Calculated properties

ordered Zr0.5Ti0.5SeTe (P3m1), +1% uniaxial strain along [11-20]
functional: r2SCAN+D3(BJ)
remark: without LO-TO splitting
top zone-centre optical mode: 280 1/cm

Fr3CsPt2H4 (Amm2)
functional: HISS
remark: without LO-TO splitting
top zone-centre optical mode: 1985 1/cm

BaRh2In (R-3m)
functional: DFT (PBEsol)
remark: without LO-TO splitting
top zone-centre optical mode: 214 1/cm

MnPbSeTe (Pmn21)
functional: r2SCAN+rVV10
remark: not the ground state; without LO-TO splitting
top zone-centre optical mode: 216 1/cm

Rb4HIBr2 (P2/m)
functional: DFT (PBEsol)
remark: without LO-TO splitting
top zone-centre optical mode: 374 1/cm

Y2H2SeS3 (Pm), -0.75% uniaxial strain along [010]
functional: HSE06+D3(BJ)
remark: without LO-TO splitting
top zone-centre optical mode: 2663 1/cm

ordered Ga0.25Al0.75As0.5Sb0.5 (P3m1), +3.38% shear strain between [0001] and [11-20]
functional: DFT (PBEsol)
remark: without LO-TO splitting
top zone-centre optical mode: 353 1/cm

MnFe2Ni (I4/mmm), +2% biaxial strain in the (001) plane, other dimensions held
functional: r2SCAN meta-GGA
remark: doubtful: it relaxed to a cell whose proportions differ from the given one's by over 8%; without LO-TO splitting
top zone-centre optical mode: 285 1/cm

WMo2Se2Te4 (P3m1), -2% biaxial strain in the (0001) plane
functional: rVV10
remark: without LO-TO splitting
top zone-centre optical mode: 280 1/cm

ordered Pt3Si0.5Ge0.5 (I-42m)
functional: DFT (PBEsol)
remark: without LO-TO splitting
top zone-centre optical mode: 367 1/cm

quaternary Heusler MnCoNiSn
functional: HSE06 hybrid DFT
remark: without LO-TO splitting
top zone-centre optical mode: 231 1/cm

K3Ta2NbO9 (P-3m1)
functional: r2SCAN+D3(BJ)-ATM
remark: without LO-TO splitting
top zone-centre optical mode: 911 1/cm

TiPtCu (P-6m2)
functional: HSE06 hybrid DFT
remark: without LO-TO splitting
top zone-centre optical mode: 241 1/cm

CaRhO6Cl (P312)
functional: SevenNet-0 (machine-learned potential)
remark: without LO-TO splitting
top zone-centre optical mode: 662 1/cm

Cd2HgS2Se (P1)
functional: HSE06 hybrid DFT
remark: without LO-TO splitting
top zone-centre optical mode: 338 1/cm

MgSc2Zn (Fm-3m)
functional: HSE03
remark: without LO-TO splitting
top zone-centre optical mode: 276 1/cm

ordered Sn0.25Ge0.5Si0.25Te2 (P-4)
functional: r2SCAN meta-GGA
remark: without LO-TO splitting
top zone-centre optical mode: 368 1/cm

ZrTaV4 (F-43m)
functional: DFT (PBEsol)
remark: without LO-TO splitting
top zone-centre optical mode: 315 1/cm

Cd3Mn2SeTe4 (I-4m2)
functional: PET-OMat-S+D3(BJ) (machine-learned potential)
remark: not the ground state; without LO-TO splitting
top zone-centre optical mode: 210 1/cm

In4AsSb3 (P-4m2)
functional: DFT (PBEsol)
remark: without LO-TO splitting
top zone-centre optical mode: 194 1/cm

Mn2AlPb (I4mm)
functional: r2SCAN meta-GGA
remark: doubtful: differences from other cells or methods may come from unequal k-meshes, smearings or other settings; without LO-TO splitting
top zone-centre optical mode: 384 1/cm

MgW4AlC2 (P-6m2)
functional: DFT (PBEsol)
remark: without LO-TO splitting
top zone-centre optical mode: 685 1/cm

Nb7V (I4/mmm)
functional: DFT (PBEsol)
remark: without LO-TO splitting
top zone-centre optical mode: 229 1/cm

Mg2AgGaTe4 (I-42m)
functional: r2SCAN meta-GGA
remark: without LO-TO splitting
top zone-centre optical mode: 261 1/cm

ScTaO4 (Cmmm)
functional: HISS
remark: without LO-TO splitting
top zone-centre optical mode: 859 1/cm

Ba4Ge2SeS7 (P1), on the lattice of Ba4Si2SeS7
functional: DFT (PBEsol)
remark: without LO-TO splitting
top zone-centre optical mode: 401 1/cm

Si2S3O (C2)
functional: HSE12s
remark: without LO-TO splitting
top zone-centre optical mode: 1006 1/cm

V6Zn2C (I4/mmm)
functional: DFT (PBEsol)
remark: without LO-TO splitting
top zone-centre optical mode: 750 1/cm

Au6MgAl (Fm-3m)
functional: EAM (force field)
remark: without LO-TO splitting
top zone-centre optical mode: 323 1/cm

V2GaN (R-3m)
functional: DFT (PBEsol)
remark: without LO-TO splitting
top zone-centre optical mode: 667 1/cm

NaPVO4 (I-4), on the lattice of NaBVO4
functional: MACE-MPA-0 (machine-learned potential)
remark: without LO-TO splitting
top zone-centre optical mode: 1065 1/cm

SnGe2Pb2 (Imm2)
functional: PET-MAD-S 1.6 (machine-learned potential)
remark: without LO-TO splitting
top zone-centre optical mode: 228 1/cm